Computed values

[r2SCAN meta-GGA] Ba4InIrO8 (Cmmm), (010)-oriented surface, O termination above Ba2O, from the bulk band edges: CBM depth below vacuum = 2.2 eV